DFT results

interstitial H near the interface of GeO2 on Ge(110), 4.8 Å into the amorphous GeO2 from interface 2, bonded to 1 O at charge +1, bonded to 1 O at charge -1 by HISS (remark: one site in one model; a metastable level in HSE06; the H stays a proton, with its electrons on the stack's own atoms; its depth differs with its charge; the same calculation in HSE06 missed its lab check) => Fermi energy relative to the Ge VBM at which charge states 0 and -1 are equally stable 0.66 eV